DFT results

When a substitutional Pt impurity at the Mg site (PtMg) in ilmenite-type MgGeO3 (No. 148) (1/8 substitution) is calculated with PBEsol, the net spin moment of the cell is 1.999 μB, the largest spin moment on one atom is 1.284 μB and the median energy of the optical transitions is 9.729 eV.

We ran optB88-vdW on Ba2Pt8As (Cm) and found that its density of states within about 0.4 eV of the Fermi level is 0.530 states/eV per atom.